Computed values

the second intermediate in the aqueous cleavage of the Si-H bond of Si(CH3)3-H (a cluster model of hydrogen-rich SiC or SiCO) by F⁻, 3 further explicit waters, etchant at 1 mol/L, associative path; at this point: with the bond broken and a new group on the center / ωB97M-V/SMD//B3LYP-D4 / intrinsic atomic orbital partial charge on the central silicon atom 1.65 e / IAO charge on the leaving H -0.58 e / WBI of the newly formed Si–F bond 0.58
otherwise H-covered Si(110), reaction SiH3Cl(g) → SiH3* + Cl* (dissociative adsorption) at two top atoms that face each other across a trough (bare Si and bare Si), 1.25 nm² cell / transition-state theory on HSE06-D3(BJ)//r2SCAN+rVV10 (remark: r2SCAN+rVV10 missed its lab check on barriers) / log rate (base 10, s⁻¹ per free site) with the gas at 1 Torr as the initial state, at 400 °C 1.5 / log rate (base 10, s⁻¹ per free site) with the gas at 1 Torr as the initial state, at 600 °C 1.9 / log rate (base 10, s⁻¹ per free site) with the gas at 1 Torr as the initial state, at 800 °C 2.1 / log rate (base 10, s⁻¹ per free site) with the gas at 1 Torr as the initial state, at 1000 °C 2.4 / log k (base 10, s⁻¹) referenced to the adsorbed state, T = 400 °C 8.7 / log k (base 10, s⁻¹) referenced to the adsorbed state, T = 600 °C 9.5